Crystal & Symmetry & Functional & Result \\
\hline
NdCo2As2 & I4/mmm, No. 139 & r²SCAN & resistivity × MFP, worst axis 19.6 ×10⁻¹⁶ Ω m²; spin polarization of the current 34 % \\
In2GaTe4 & I-42m, No. 121 & r²SCAN+rVV10 & resistivity × MFP, worst axis 66.7 ×10⁻¹⁶ Ω m² \\